Computed values

| Crystal | Case | Functional | Remark | Binding energy E$_b$ referenced to an isolated S atom, positive for a bound state, with the defect charge unchanged at 0 [eV] | Binding energy E$_b$ referenced to an isolated S atom, positive for a bound state, for the Fermi level at the conduction band minimum of amorphous InGaZnO$_4$ [eV] |
|---|---|---|---|---|---|
| oxygen-vacancy–sulfur complex near the amorphous SiO$_2$/amorphous InGaZnO$_4$ interface (model no. 2) | 1.7 Å into the amorphous SiO2 from interface 1 | HISS | one site in one model; not checked against measurements | 5.47 | 5.47 |